{"formula": "Ta₄Co₃", "sg": "P6/mmm, #191", "case": "neutral B interstitial, 28-atom supercell, Co-rich conditions", "xc": "PBEsol", "energy of formation [eV]": 0.32}
{"formula": "Nb₂Se (100) surface", "sg": "C2/m, #12", "case": "film thickness 20.8 Å", "xc": "r²SCAN+SOC", "electron work function [eV]": 3.92}
{"formula": "Cs₂BiF₆", "sg": "P3̄m1, #164", "case": "neutral F vacancy defect, supercell size: 27 atoms", "xc": "r2SCAN", "mean outward NN displacement Δr around the defect [Å]": -0.253, "largest host-atom relaxation distance [Å]": 0.471}
{"formula": "cubic double perovskite Ba₂HoTaO₆", "case": "vanadium-for-Ta substitution, 1-in-4 replacement", "xc": "PBEsol", "total spin magnetic moment of the cell [μ_B]": 16, "largest atomic spin magnetic moment [μ_B]": 3.855}